DFT results

ordered Hg0.5Zn0.5Se0.5Te0.5 (space group No. 160), ε_biax = +2.4% in the (0001) plane
functional: Stillinger-Weber (force field)
E_strained − E_unstrained: 8.799 meV/atom
average in-plane normal stress (+ tensile, − compressive): 2.089 GPa

ordered Ta0.75Nb0.25C (space group No. 221), ε_biax = +2.4% in the (001) plane
functional: DFT (r2SCAN)
remark: doubtful: it includes the strain energy of another functional's geometry
E_strained − E_unstrained: 27.52 meV/atom

ordered Ge0.7Si0.3 (space group No. 160), ε_biax = +3% in the (0001) plane
functional: GFN1-xTB (tight binding)
E_strained − E_unstrained: 18.12 meV/atom
average in-plane normal stress (+ tensile, − compressive): 3.842 GPa

ordered Mg0.5Zn0.5O (space group No. 156), ε_biax = -2.25% in the (0001) plane
functional: PET-OMAD-S (machine-learned potential)
E_strained − E_unstrained: 8.030 meV/atom
average in-plane normal stress (+ tensile, − compressive): -4.856 GPa

wurtzite silicon carbide, uniaxial strain ∥ [11-20]: -0.5%
functional: GFN1-xTB (tight binding)
E_strained − E_unstrained: 0.313 meV/atom
uniaxial stress σ (positive in tension): -1.772 GPa

K6Si2O7 (space group No. 14), ε_biax = +4.5% in the (100) plane
functional: CHGNet 0.3.0+D3(BJ) (machine-learned potential)
E_strained − E_unstrained: 13.91 meV/atom
average in-plane normal stress (+ tensile, − compressive): 2.813 GPa

Ta10Ge3Si3 (space group Fmm2), +1.6% uniaxial strain along [100]
functional: MACE-MPA-0 (machine-learned potential)
E_strained − E_unstrained: 3.940 meV/atom
uniaxial stress σ (positive in tension): 4.829 GPa

Cu2ZnSnS4 (space group I-4), -0.8% biaxial strain in the (001) plane
functional: DFT (r2SCAN)
E_strained − E_unstrained: 0.764 meV/atom
average in-plane normal stress (+ tensile, − compressive): -0.704 GPa

HgCdS2 (space group P63mc), +0.75% shear strain between [0001] and [11-20]
functional: Stillinger-Weber (force field)
E_strained − E_unstrained: 0.129 meV/atom
shear stress: 0.222 GPa

yavapaiite-type BaGeP2O8, uniaxial strain ∥ [100]: -3%
functional: DFT (PBEsol)
E_strained − E_unstrained: 3.939 meV/atom
uniaxial stress σ (positive in tension): -2.877 GPa

ordered Sc0.5In0.5N (space group No. 166), (10-10)-plane biaxial strain: +2%, cell clamped out of plane
functional: DFT (PBE)
E_strained − E_unstrained: 12.29 meV/atom
average in-plane normal stress (+ tensile, − compressive): 7.880 GPa

hafnium zirconium niobium nitride HfZrNbN3 (space group No. 44), uniaxial strain ∥ [100]: -2%
functional: PET-MAD-S 1.6 (machine-learned potential)
E_strained − E_unstrained: 3.670 meV/atom
uniaxial stress σ (positive in tension): -5.060 GPa